When NaLiCrF5 (space group P-1) is calculated with PBE+U, the heat of formation is -3.1 eV/atom.